Calculated properties

| formula | symmetry | system | theory | remark | result |
|---|---|---|---|---|---|
| BaSrCdF6 | Imm2 | - | GAM | - | directionally averaged hole effective mass (harmonic mean) 4.155 m0 |
| WHfNbO6 | P312 | - | PET-OMat-S (machine-learned potential) | - | Hill-averaged shear modulus GH 81.25 GPa; Hill Young's modulus EH 212.3 GPa; c11 343.3 GPa; c12 171.6 GPa; c13 130.7 GPa; c33 191.3 GPa |
| K2PtP2 | Cmcm | - | optPBE-vdW | - | frequency of the lowest Γ-point optical mode (negative values denote imaginary frequencies) 19.26 cm⁻¹ |
| WRuIrRh | F222 | - | MACE-MPA-0 (machine-learned potential) | - | maximum zone-centre phonon frequency ω_max of the modelled cell 210.1 cm⁻¹ |
| HfZrZnIn | P4mm | - | DFT (PBEsol) | - | bulk elastic modulus 110 GPa |
| L12 Ni3Sn | Pm-3m | +3% biaxial strain in the (001) plane, other dimensions held | HSE12 | without LO-TO splitting | highest Γ-point phonon frequency 228 cm⁻¹ |
| Bi2Sn3P6 | R3m | - | DFT-LDA | doubtful: it includes the strain energy of another functional's geometry | E_form 0.0 eV/atom |
| BaCdCO3F2 | P63/m | using the BaZnCO3F2 cell parameters | DFT (PBEsol) | - | theoretical Eg (direct) 3.893 eV |